| formula | space group | theory | result |
|---|---|---|---|
| Na4BiIn3O8 | R-3m | r2SCAN + spin-orbit coupling | spin-orbit-induced spin splitting in the valence band 0.00 meV; linear spin-splitting coefficient for holes 0.00 eV Å; conduction-electron spin splitting 0.00 meV; SOC-induced spin-splitting parameter α (conduction band) 0.00 eV Å |
| GaIrBa | #194 | r²SCAN | Ba-5d N(E_F) per eV per Ba atom 0.27; Ir-5d N(E_F) per eV per Ir atom 0.30; Ga-4s N(E_F) per eV per Ga atom 0.040; Ga-4p N(E_F) per eV per Ga atom 0.38 |